Computed values

We ran r2SCAN meta-GGA on Si: the Si(001) surface with 1 Cl, 3 Ge and 2 Si added, structure b0c25b and found that its energy relative to the starting structure is -1.65 eV.